Simulation summary

With r²SCAN+rVV10, we obtain for the band of the bend of OH bonded to Al, Ga and In (the higher in wavenumber of 2 such; one mode per cell) at the reacting site after the step O-H* + O-AlMe2* → (O)2AlMe* + CH4 (earlier: AlMe3 monomer binds at O-H and loses Me as CH4) on amorphous InGaZnO4 with 6.9 OH per nm² (1.2 nm² cell) (remark: not checked against measurements; one small patch, and a learned potential made the glass; noisy force constants; the product may have lower forms) an IR intensity per cell from the dynamic dipole normal to the surface of 27 km/mol.
With r²SCAN+rVV10, we obtain for the 6-cation-layer rutile (P42/mnm) GeO2(100) slab in vacuum (2×2 supercell, 3 H2O adsorbed on each surface per 51 Å² cell) (remark: not checked against measurements; sensitive to the arrangement of H; the k-mesh can miss a band edge) a depth of the bulk conduction band minimum below the mean vacuum level of the two faces of 4.32 eV.
With DFT-HSE06, we obtain for Cl on O's site next to Y on Al's site in alpha-Al2O3 (R-3c) (charge +2, spin 1/2, about C1 symmetry, nucleus: O with 4 Al at 1.87 to 2.01 Å, 2.47 Å from the atom with the most spin) (remark: the sign means little, as η is near 1) an eQV_zz/h at the ¹⁷O nucleus of -1.16 MHz and an electric field gradient asymmetry parameter of 0.96.
With DD-PBE0 on HSE06 geometries, we obtain for a substitutional N impurity at the O site complexed with a substitutional N impurity at the O site in baddeleyite (ZrO2) (charge +2, spin 1, on the O site with 3 Zr at a mean 2.09 Å and the O site with 3 Zr at a mean 2.09 Å, about C1 symmetry, nucleus: Zr with 6 O at 2.08 to 2.26 Å and 1 N at 2.29 Å, 3.04 Å from the atom with the most spin) (remark: the ground state is unsure; the isotropic part lacks core polarization) an anisotropic component (A∥ − A_iso)/2 of the ⁹¹Zr hyperfine tensor of -3.31 MHz.